Computed values

Crystal & System & Theory & Remark & Result \\
\hline
a free-standing (110) film of 8 cation layers cut from polar orthorhombic (Pca21) Hf0.5Zr0.5O2 & polar axis c, Hf and Zr in alternate planes, with 2 H2O taken up on each face per 37 Å² cell & r2SCAN+rVV10 & not checked against measurements; sensitive to the arrangement of H & avg. bond length of OH bound to 3 cations (lower-E_vac face) 2.26 angstrom; mean Bader charge on OH coordinated to 3 cations on the lower-vacuum-level side -0.68 e \\
unsupported 8-cation-layer HfO2 (110) slab cleaved from the monoclinic P21/c phase & with 3 HCl taken up on each face per 38 Å² cell & r2SCAN+rVV10 & not checked against measurements; some molecules are loosely bound and turn easily; sensitive to the arrangement of H & avg. bond length of OH bound to 3 cations (lower-E_vac face) 2.21 angstrom; mean Bader charge on OH coordinated to 3 cations on the lower-vacuum-level side -0.68 e; mean Bader charge of H2O bound to no cations (at the face with the lower vacuum level) 0.04 e \\